Calculated properties

PtCu6Zn (space group P4/mmm) was studied in HISS, where its electronic DOS in a window of about ±0.4 eV centered on the Fermi energy equals 0.206 states/eV per atom.
Within r2SCAN+D3(BJ), Hf3TiN (space group Pm-3m) is found to have an electronic DOS in a window of about ±0.4 eV centered on the Fermi energy of 0.851 states/eV per atom.
Within HLE17, In at the Ti position (InTi) in C54 TiSi2 (space group No. 70) (1 in 12) is found to have an electronic DOS in a window of about ±0.4 eV centered on the Fermi energy of 0.403 states/eV per atom.
Within HSE06, a neutral Sc-on-Pd antisite defect (ScPd) in Sc2Pd2Sn (space group No. 166) (35-atom cell) is found to have an electronic DOS in a window of about ±0.4 eV centered on the Fermi energy of 0.354 states/eV per atom.
Within r2SCAN, a neutral Si-on-Au antisite (4-fold site) in GdAu2Si2 (space group P4/nmm) (30-atom cell) is found to have an electronic DOS in a window of about ±0.4 eV centered on the Fermi energy of 0.280 states/eV per atom, a spin polarization near the Fermi level of -7.19 %, a net magnetic moment of the simulation cell (spin only) of 42.39 Bohr magnetons and a largest local magnetic moment (spin contribution) of 6.802 Bohr magnetons.
A neutral Cu vacancy (VCu) (6-fold site) in MgCu5 (space group No. 216) (48-atom cell) was studied in r2SCAN, where its electronic DOS in a window of about ±0.4 eV centered on the Fermi energy equals 0.341 states/eV per atom.
Within PBEsol, Al4Co4Ni4CuAg3 (space group No. 71) is found to have an electronic DOS in a window of about ±0.4 eV centered on the Fermi energy of 0.884 states/eV per atom, a spin polarization near the Fermi level of -48.90 %, a largest local magnetic moment (spin contribution) of 0.870 Bohr magnetons and an enthalpy of mixing ΔH_mix from the Pmmm end members AlCoNiCu and AlCoNiAg of 5.324 meV/atom.
Within r2SCAN, As at the Ge position (AsGe) (site 1 of 2) in SrMgRh2Ge2 (space group No. 99) (1 in 8) is found to have an electronic DOS in a window of about ±0.4 eV centered on the Fermi energy of 0.384 states/eV per atom.
Within r2SCAN, a neutral Hf vacancy (VHf) (site 6 of 7) in Hf7TaC6N2 (space group No. 8) (48-atom cell) is found to have an electronic DOS in a window of about ±0.4 eV centered on the Fermi energy of 0.181 states/eV per atom.
Li at the Pd position (LiPd) (next to 6 Co and 6 Pd) in Fe2Co3Pd3 (space group No. 156) (8.33% Li) was studied in PBEsol, where its electronic DOS in a window of about ±0.4 eV centered on the Fermi energy equals 1.075 states/eV per atom, its spin polarization near the Fermi level equals -50.84 %, its net magnetic moment of the simulation cell (spin only) equals 45.24 Bohr magnetons and its largest local magnetic moment (spin contribution) equals 2.773 Bohr magnetons.
A neutral Pt-on-Ge antisite defect (PtGe) (site 1 of 3) in Sr2PtZn3Ge4 (space group No. 115) (30-atom cell) was studied in TM, where its electronic DOS in a window of about ±0.4 eV centered on the Fermi energy equals 0.378 states/eV per atom.
Within HSE06, Co substituting for Cu in CuAl7 (space group P4/mmm) (1 in 4) is found to have an electronic DOS in a window of about ±0.4 eV centered on the Fermi energy of 0.314 states/eV per atom.
Within r2SCAN, WAlO4 (space group No. 65) is found to have an electronic DOS in a window of about ±0.4 eV centered on the Fermi energy of 0.163 states/eV per atom.
Cl at the O position (ClO) in rhombohedral perovskite LaCuO3 (1 in 24) was studied in r2SCAN+D3(BJ)-ATM, where its electronic DOS in a window of about ±0.4 eV centered on the Fermi energy equals 0.261 states/eV per atom.
Ti at the Zr position (TiZr) in ZrRu3C (space group No. 221) (1 in 8) was studied in OFR2, where its electronic DOS in a window of about ±0.4 eV centered on the Fermi energy equals 0.338 states/eV per atom.
Hf at the Sc position (HfSc) in ScRhGe (space group No. 62) (1 in 8) was studied in vdW-DF3-opt2, where its electronic DOS in a window of about ±0.4 eV centered on the Fermi energy equals 0.515 states/eV per atom.